DFT results

α-cristobalite SiO2(101) with 4.9 single silanols per nm², O atom (in Cl3H2HfO3Zr; bonded to H, Hf and Zr) of the adsorbed product of the step Hf-O-H* + ZrCl4 → Hf-O-ZrCl3* + HCl (earlier: HfCl4 binds at O-H and loses Cl as HCl, then H2O replaces the grafted group's Cl with OH, releasing HCl (three times)), coverage 0.61 per nm² / PBEsol ΔSCF on r²SCAN+rVV10 geometries (remark: its lab check passed, but had no case like this; the product may have lower forms) / BE(O 1s) relative to E_vac of the surface prior to adsorption (single-line experimental calibration) 538.45 eV / O 1s binding energy shift relative to the substrate peak 0.51 eV
non-crystalline HfO2 with 6.7 surface OH groups per square nanometer, reaction OH* + imidazole → N2C3H3* + H2O, 1.19 nm² cell / r²SCAN+rVV10 (remark: one patch of a glass that a learned potential made; other bonds change too) / interatomic distance across the newly formed Hf–N bond in the relaxed product 2.28 Å
non-crystalline Al2O3 with 7.2 surface OH groups per square nanometer, inhibitor layer of phenol (bound by phenol + OH* → C6H5O* + H2O), 1.11 nm² cell / ωB97M-V//r²SCAN+rVV10 (remark: r2SCAN+rVV10 missed its lab check on layers' densities and losses; one patch of a glass that a learned potential made; the slab has a lower form) / saturation uptake per unit area, until sites run out or further molecules gain over 0.7 eV less than the first 3.6 molecules per nm²
Co(CH2CHCH2)(CO)3(ads) on CoSi2(110) with Co/Si termination / r²SCAN+rVV10//rev-vdW-DF2 (remark: the same calculation in rev-vdW-DF2 missed its lab check) / E_ads (negative if bound) -0.64 eV / E_form using solid Co and CH4, H2O and H2 gases as references 9.78 eV
polar orthorhombic (Pca21) HfO2 with Y on 12.5% of the cation sites and compensating vacancies on 3.12% of the O sites, (111) film at +2% biaxial strain, one quasi-random Hf28Y4O62 cell / DFT (LDA) (remark: not checked against measurements; the polar phase is strongly distorted) / one third of the trace of the static dielectric tensor at fixed strain 27.2 / film k value (static, out-of-plane, fixed strain) 25.4 / ε_∞ (mean) 4.99 / ε_11^S (static, a = long axis) 22.6 / strain-clamped static dielectric constant ε_bb 26.6 / static relative permittivity ε_r along the polar c-axis at constant strain 32.3
monoclinic (P21/c) ZrO2 with Sb on 18.8% of the cation sites and compensating vacancies on 4.69% of the O sites, stress-free, one quasi-random Zr26Sb6O61 cell / r²SCAN+rVV10 (remark: not checked against measurements) / pseudocubic lattice parameter, shortest axis 5.185 Å / second-longest pseudocubic lattice parameter 5.218 Å / maximum pseudocubic lattice parameter 5.413 Å
pyridine adsorbed on Si(100)-(2×1), with one OH and one H on each dimer, and every OH on the same side of the row, coverage 0.85 per nm², intact / HSE06-D3//r²SCAN+rVV10 (remark: not checked against measurements) / adsorption energy E_ads (negative = exothermic) -0.77 eV
the reaction Ti(NH2)I3* → Ti(NH2)I2* + I* on N/Ti-terminated TiN(100) / r²SCAN+rVV10//rev-vdW-DF2 (remark: the same calculation in rev-vdW-DF2 missed its lab check; no saddle was found on the path) / maximum energy along the proposed reaction path, relative to the adsorbed reactant 0.61 eV
CH2NH(ads) → CH2(ads) + NH(ads) on Mo(110) / harmonic transition-state theory on rev-vdW-DF2 (remark: this method missed its lab check on barriers) / log10(k_f/s⁻¹) at 200 °C 6.1 / log10(k_f/s⁻¹) at 300 °C 7.4 / log10(k_f/s⁻¹) at 400 °C 8.3 / log10 of the reverse rate coefficient in s⁻¹ per surface site at 300 °C, for unit coverages of the reacting species -3.0 / base-10 logarithm of the reactive sticking coefficient at 300 °C 0.0
non-crystalline In–Ga–Zn oxide with [In]:[Ga]:[Zn] = 1:3:2, Zn atom (bonded to 4 O; to 5 O without the defect; 3.04 Å from the defect) at interstitial H (charge +1; as a hydroxyl; nearest metals Zn at 2.4 Å, Zn at 2.5 Å, In at 2.6 Å, Zn at 2.7 Å and Zn at 3.0 Å) / HSE06 on r²SCAN geometries (remark: such values missed their lab check; a learned potential made the glass) / ⁶⁷Zn quadrupole coupling C_Q (eQV_zz/h) -30.0 MHz
amorphous In-Zn-O with In:Zn = 1:3, O atom (bonded to 4 Zn; 2.46 Å from the defect) at interstitial H (charge -1; as H on metal; nearest metals Zn at 1.7 Å, Zn at 1.8 Å, Zn at 2.5 Å, Zn at 2.6 Å and Zn at 3.0 Å) / DFT-r2SCAN (remark: such values missed their lab check; a learned potential made the glass; usually not the lowest form at this charge; includes a lasting rearrangement of the glass) / ¹⁷O NMR quadrupolar coupling parameter C_Q -2.10 MHz / electric field gradient asymmetry parameter 0.42
CHOH adsorbed on Ru(0001) / r²SCAN+rVV10//rev-vdW-DF2 (remark: the same calculation in rev-vdW-DF2 missed its lab check; some starts fell apart, so it may be short-lived) / E_f [CH4(g)/H2O(g)/H2(g) reference] 1.19 eV